With DFT-r2SCAN, we obtain for a Cu substitutional on Si (Cu_Si) in zinc-blende silicon carbide (total spin moment of 2 μB in the -1 charge state and 1 μB in the -2 charge state) (remark: the spin is unsure; such values missed their lab check) an emission FWHM at 0 K for hole capture in charge state -2 of 0.31 eV.
Calculations on an O atom (bonded to 3 In at 2.07 to 2.11 Å) in a-In-Zn-O (cation ratio In:Zn = 5:1) (pristine structure from quench run 6) with LAK on r²SCAN geometries (remark: such values missed their lab check; a learned potential made the glass) yield a NQCC C_Q for ¹⁷O of 5.55 MHz.
With HSE06 on r²SCAN geometries, we obtain for an O atom (bonded to 1 In and 3 Zn; 3.53 Å from the defect) at an O vacancy (charge +2; the missing O was bonded to 2 In and 2 Zn; nearest metals In at 2.2 Å, Zn at 2.3 Å, Zn at 2.5 Å, In at 2.7 Å and Zn at 2.9 Å) in amorphous In-Zn oxide (In:Zn = 1:1) (remark: such values missed their lab check; a learned potential made the glass; includes a lasting rearrangement of the glass) a NQCC C_Q for ¹⁷O of -2.76 MHz.
Calculations on the transformation of S(O)2(OH)(OOH) plus SiH2(OH)(SiH3) into H2SO4 plus SiH2(OH)(OSiH3) under aqueous conditions (purely implicit solvation in pure water, undissociated molecules at 1 M) with r²SCAN-D4/SMD//B3LYP-D4 (remark: checked against only a few measurements) yield a Gibbs free energy of reaction at 25 °C of -540.0 kJ/mol.
With r²SCAN-D4//ωB97X-D3(BJ), we obtain for the gas-phase oxidative addition MoHCp(CO)2 + H2 → MoH3Cp(CO)2 (remark: the same calculation in ωB97M-V missed its lab check on transition metals' reaction enthalpies) a Δ_rH(298 K) of -112.5 kJ/mol.
Calculations on an Au substitutional on Zr (Au_Zr) in monoclinic zirconia (P2_1/c, No. 14) (charge 0, spin 1/2, about C1 symmetry, nucleus: Zr with 7 O at 2.05 to 2.29 Å, 2.12 Å from the atom with the most spin) with DD-PBE0 on HSE06 geometries (remark: this charge is never the stable one) yield an e²qQ/h (⁹¹Zr) of -16.9 MHz and a spin density integrated over the atom's Voronoi cell of -0.008 electrons.
Calculations on V_Si near the pseudomorphic Ge/Si(001) interface (depth 7.5 Å in Si (interface 1), site coordinated by 4 Si) with DFT-r2SCAN (remark: one site in one model; the same calculation in HSE06 missed its lab check) yield a spacing of the (q/q−1) and (q+1/q) charge transition levels, U_eff = ε(q/q−1) − ε(q+1/q), at q = -1 of 0.09 eV.
Calculations on a Co substitutional on Zn (Co_Zn) in zincite (zinc oxide) (charge q = 0, 2S = 3, n_def = 1×10²⁰ cm⁻³) with PBEsol (partly with r²SCAN force constants) + T-matrix and Boltzmann transport (remark: the same calculation in r2SCAN missed its lab check; leaves out scattering by the defect's spin or reorientation; the change in the bonds probably reaches beyond the atoms calculated; the longest shear waves are probably too slow; sensitive to a small gap between the defect's levels) yield a mode-averaged phonon-defect scattering rate at ν = 0.5 THz of 0.0024 ns⁻¹ and a mode-averaged phonon-defect scattering rate at ν = 1 THz of 0.038 ns⁻¹.